{"compound": "interstitial H near the SiO2/Al0.25Ga0.75N interfaces on both polar faces", "system": "2.6 Å into the Al0.25Ga0.75N from interface 2, the N face, (000-1), of Al0.25Ga0.75N against SiO2, bonded to 1 N at charge +1, bonded to 3 Al at charge -1", "method": "HSE06", "remark": "one site in one model; the H stays a proton, with its electrons on the stack's own atoms", "total spin magnetic moment (q = 0) [μB]": 1, "minimum bond length at the H atom (H–N bond), charge state 0 [Å]": 1.051, "Q(H) from IAO analysis, charge state 0 [e]": 0.21, "highest Hirshfeld atomic spin density, on Ga, q = 0 [μB]": 0.28}
{"compound": "cyclo[C(CH3)(SiH3)CHCHCHCH]* → (MeCp)* + SiH3* on the Si-terminated HfSi(210) surface (axes b < c < a)", "method": "r2SCAN+rVV10//rev-vdW-DF2", "remark": "the same calculation in rev-vdW-DF2 missed its lab check", "Ea from the adsorbed reactant [eV]": 0.40, "transition-state energy relative to the gas-phase reactant [eV]": -1.72}
{"compound": "GaN", "system": "calcium-iron pair (Ca_Ga–Fe_Ga), charge +1, spin 5/2, about Cs symmetry, nucleus: Ca with 4 N at 2.20 to 2.31 Å, part of the defect, 3.2 Å from the atom with the most spin", "method": "DD-PBE0 on HSE06 geometries", "remark": "the ground state is unsure; the isotropic part lacks core polarization", "⁴³Ca Fermi contact coupling [MHz]": -2.39, "anisotropic ⁴³Ca hyperfine constant b (A∥ = a + 2b) [MHz]": -1.26}
{"compound": "GeSe2 in the amorphous state", "system": "one Kr atom, at one cell's bottleneck, centred 2.55 Å from the nearest atom of the undisturbed glass, closest contact Kr to Se 3.06 Å", "method": "r2SCAN+rVV10", "remark": "a learned potential made the glass", "hop distance over the barrier [Å]": 5.5, "largest net host-atom displacement for the hop across the barrier [Å]": 1.1, "Em of that single hop from its higher-energy site (coarser settings) [eV]": 0.45, "energy barrier for that single jump from its lower-energy side at coarser settings [eV]": 1.21}